rhombohedral ordered NiGe0.25Si0.75 [R3, #146], -2% biaxial strain parallel to (0001); AM05; theoretical band gap: 0.0 eV
trigonal SnSSe [P3m1, #156], uniaxially strained by +1.2% along [1-100]; PBE+D3(BJ); V/N: 24 Å3/atom
NbVN2 [Pmm2]; GGA-PBEsol; V/N: 10 Å3/atom
4H-ZnS [P63mc], +1.6% biaxial strain in the (10-10) plane; LDA; theoretical band gap: 2.2 eV [observed: unstrained ZnS (4H, P63mc): band gap = 3.85 eV]